| Compound | Space group | Case | Functional | Remark | Result |
|---|---|---|---|---|---|
| theta-TaN | P-6m2 | (11-20) single crystal, transport along [0001], fully diffuse surface scattering (p = 0) | r2SCAN + a Boltzmann size-effect model | not checked against measurements; its bulk resistivity comes from a calculation that missed its lab check | resistivity at 295 K for a film thickness of 5 nm 359 μΩ-cm; resistivity at 295 K for a film thickness of 10 nm 225 μΩ-cm; resistivity at 295 K for a film thickness of 20 nm 148 μΩ-cm |
| tetragonal WSi2 | I4/mmm | interstitial nickel diffusion | PBEsol on r2SCAN geometries | not checked against measurements; a lower path may be missing | E_m in the (001) plane 3.91 eV; upper limit on the migration energy for diffusion in all three dimensions 4.05 eV |
| AlH(CH3)2* dissociation into AlH(CH3)* and CH3* on the Al/Rh-terminated RhAl(110) surface | - | - | harmonic transition-state theory on RPBE//rev-vdW-DF2 | a bond is so stretched that an adsorbate may be little more than its pieces; only an estimate, as no saddle converged | log10(k_f/s⁻¹) at 200 °C 7.9; log10(k_f/s⁻¹) at 300 °C 8.6; log10(k_f/s⁻¹) at 400 °C 9.1; lg(k_rev/s⁻¹) at 300 °C, site-normalised, unit coverages 8.6 |
| amorphous multicomponent oxide with In, Ga and Zn cations in a mole ratio of 4:2:3 | - | O atom (bonded to 1 In, 1 Ga and 2 Zn at 1.90 to 2.27 Å), quenched structure 3, no defects | HSE06 on r2SCAN geometries | such values missed their lab check; a learned potential made the glass | ¹⁷O quadrupole coupling C_Q (eQV_zz/h) 1.75 MHz |
| uncovered (0001) face of ruthenium | - | C atom (bonded to 3 H and C; one of 4 alike) of intact adsorbed Hf(NEtMe)4, adsorbed at an areal density of 0.63/nm² | r2SCAN on r2SCAN+rVV10 geometries | - | ground-state QTAIM charge of C 0.00 e; Bader charge of C with the core hole (hole charge included) -1.14 e; Bader electron gain ΔN of the adsorbate in response to core ionization (overestimates the transferred charge) 0.52; difference between the highest and lowest initial-state C 1s shifts of like atoms 0.20 eV |
| 180° domain wall on the (10-10) plane in wurtzite Al0.926Mg0.037Zr0.037N | - | IDB*-type inversion domain wall (zigzag), one random occupation of a 216-site cell | LDA on r2SCAN+rVV10 geometries | not checked against measurements | γ_DW 234 mJ/m²; mean domain-wall motion barrier (rigid planar wall, one step) 462 mJ/m² |
| Cl at the Rh(111)/3C-SiC(111) coincidence interface with Si-terminated SiC | - | solute coverage 1 atom per 0.75 nm², 4:3 coincidence cell, 30° rotation, SiC strained 0.7% and 0.7% | r2SCAN | this method missed its lab check; an idealized interface, with no sites tried inside the SiC; the conductor would break within itself first | Rice-Wang change in work of separation per solute atom, solute on the Rh fracture surface (negative if embrittling) -3.85 eV; segregation-induced change in ideal work of fracture per unit area, solute ending up on the Rh fracture surface -0.82 J/m2 |
| dissociation of adsorbed AlCl2F into adsorbed AlCl2 and an adsorbed F atom on Al-terminated γ-TiAl(110) | - | - | RPBE//rev-vdW-DF2 | this method puts whole depositions too far uphill | reaction energy for separately adsorbed reactants and products 0.39 eV |
| CH3C(C)NC* dissociation into CH3CC* and CN* on the Al/Co-terminated CoAl(110) surface | - | - | rev-vdW-DF2 | this method missed its lab check; the program warned about an electronic state | activation energy (E_a) relative to the adsorbed reactant state 0.79 eV |
| Cu (fcc) sigma-3 (111)[1-10] symmetric tilt grain boundary containing Al | - | area per solute atom of 0.66 nm² | PBEsol | only its sign in r2SCAN was checked against measurements | Rice-Wang change in work of separation per solute atom, solute at its most stable site on either fracture surface (negative if embrittling) -0.18 eV |
| amorphous multicomponent oxide with In, Ga and Zn cations in a mole ratio of 5:1:6 | - | In atom (bonded to 5 O; 2.68 Å from the defect) at interstitial H (charge +1; as a hydroxyl; nearest metals Zn at 2.5 Å, Zn at 2.6 Å, In at 2.7 Å, In at 3.0 Å and Zn at 3.3 Å) | r2SCAN | such values missed their lab check, which had only other elements; a learned potential made the glass | QCC C_Q for In-115 313 MHz; asymmetry parameter of the nuclear quadrupole interaction 0.17 |
| monoclinic Ga2O3 | - | F_O–N_O, most favourable atomic arrangement for each defect charge | DD-r2SCAN | the supercell may bias an open shell's anisotropy; not checked against measurements | lowest principal value of the force dipole tensor at defect charge q = +1, Fermi level at the top of the valence band (positive when it dilates the crystal) 2.9 eV; intermediate principal component of the defect elastic dipole in charge state +1, Fermi energy at the valence-band maximum, positive for a defect that expands the host 3.7 eV; maximum eigenvalue of the elastic dipole tensor P_ij for q = +1 and E_F = E_VBM (positive = expansive) 6.8 eV |